Task: estimate the TASK result for RbSbTe2 (space group R3m).
Answer: calculated lowest direct band-gap energy E_dir 1.868 eV

Q: What does r2SCAN give for a neutral Sc vacancy in Sc3PdGa5 (space group P31m) (27-atom cell)?
A: The mean outward relaxation of the nearest neighbours around the defect is -0.028 Å and the maximum change in position of a host atom is 0.074 Å.

Q: What does GW (G0W0@r2SCAN) give for Rh on the Ge site in HfGeO4 (space group C2/c, #15) (1 in 4)?
A: The calculated energy separation between the highest filled and lowest empty states is 1.724 eV.

Q: What does PBEsol give for Bi substituting for Re in a sheet of ZrReSe4 (1 in 6)?
A: The mean density of states in a window of roughly ±0.4 eV centred on E_F is 0.397 states/eV per atom.

Task: estimate the MACE-MPA-0 (machine-learned potential) result for TiFeIrGa (space group F-43m, #216).
Answer: bulk elastic modulus 198 GPa

Task: estimate the HSE06 result for InGa2BP4 (space group Amm2, #38).
Answer: volume 19.3 Å3/atom

Experiment gives undoped CoGeTe (orthorhombic, Pbca) a band gap of 0.6 eV (approximate).
Task: estimate the HSE06 result for neutral Te on the Co site in CoGeTe (space group Pbca, #61) (24-atom cell) (remark: doubtful: a missing or small moment may come from starting with too little spin, or none).
Answer: calculated largest energy gap near the Fermi level 0.255 eV, calculated energy separation between the highest filled and lowest empty states 0.000 eV, net spin magnetic moment per cell 0.000 μB and highest spin moment of any atom 0.001 μB

Task: estimate the r2SCAN result for a BaTeI(010) slab (space group Immm, #71) (13.0 Å film).
Answer: calculated band-gap energy 1.66 eV